At the r²SCAN-D4/SMD//B3LYP-D4 with 12 explicit outer waters level, the ligand-exchange equilibrium [Hf(OH)₂(H₂O)₆]²⁺ + C₂H₂O₄ ⇌ [Hf(C₂O₄)(H₂O)₆]²⁺ + 2 H₂O in water (ligand, in any protonation state: oxalate) (remark: not checked against measurements, and ωB97M-V/SMD's mean absolute error on binding constants is 1.8 log units) shows a log10 equilibrium constant (25 °C) of 11.9.
At the PBE0-D3(BJ)/SMD//B3LYP-D4 with 12 explicit outer waters level, the reaction [SiO₂(OH)₂]²⁻ + C₆H₈O₇ ⇌ [Si(C₆H₅O₇)(OH)₃]²⁻ + H₂O in aqueous solution (ligand, in any protonation state: citrate) (remark: not checked against measurements, and ωB97M-V/SMD's mean absolute error on binding constants is 1.8 log units) shows a log10 equilibrium constant (25 °C) of 11.9.
According to ωB97M-V/SMD//B3LYP-D4 with no outer waters, the aqueous equilibrium [Ti(OH)4(H2O)2] + C10H16N2O8 ⇌ [Ti(C10H12N2O8)(H2O)] + 5 H2O (ligand, in any protonation state: ethylenediaminetetraacetate) (remark: not checked against measurements, and ωB97M-V/SMD's mean absolute error on binding constants is 8.1 log units) has a log10 equilibrium constant (25 °C) of 27.6 and a Δ_rG⦵(25 °C) of -157.6 kJ mol⁻¹.
According to ωB97M-V/SMD//B3LYP-D4 with no outer waters, the reaction [SiO(C₆H₄O₂)(OH)₂]²⁻ + C₆H₆O₂ ⇌ [Si(C₆H₄O₂)₂(OH)₂]²⁻ + H₂O in aqueous solution (ligand, in any protonation state: catecholate) (remark: not checked against measurements, and ωB97M-V/SMD's mean absolute error on binding constants is 8.1 log units) has a log10 equilibrium constant (25 °C) of 11.5 and a Δ_rG⦵(25 °C) of -65.4 kJ mol⁻¹.